Calculated properties

C2 Mg1 O6 Sc6 (Fm-3m, no. 225) | HSE06 | theoretical E_g: 0.64 eV
PbLa7GaAl7O24 (P1) | HSEsol | theoretical E_g: 1.78 eV
W3TeS5 (C2/m) | HSE06 | theoretical E_g: 1.24 eV
EuMg3(BF4)8 (P1) | r2SCAN+rVV10 | theoretical E_g: 2.09 eV
Au2 In5 K3 (Ibam, no. 72) | r2SCAN | theoretical E_g: 0.00 eV
Gd17BiO27 (P3) | HSE06 | theoretical E_g: 4.31 eV
F1 K3 Te1 (Pm-3m, no. 221) | HSE06 | theoretical E_g: 3.48 eV
Hf9Co6Sb10 (P-4) | HSE06 | theoretical E_g: 0.38 eV
Bi12PdTa3O27F (P1) | HSE06 | theoretical E_g: 1.88 eV
ordered CdSe0.5S0.5 (I4_1/amd, no. 141) | HSE06 | theoretical E_g: 0.66 eV
Fe1 K1 O8 Si3 (P-1, no. 2) | r2SCANh | theoretical E_g: 4.36 eV
Ca3 Cd4 Sb4 Sr4 Te5 (R-3m, no. 166) | r2SCAN+rVV10 | theoretical E_g: 0.88 eV